DFT results

Cl impurity at the fcc Ir Σ9 (221)[1-10] symmetric tilt GB (1.13 solute atoms per nm²) was studied in DFT-r2SCAN (remark: this method missed its lab check), where its ΔE_seg of the lowest-energy segregation site vs. the most stable bulk Ir site (negative = favourable) equals -1.86 eV.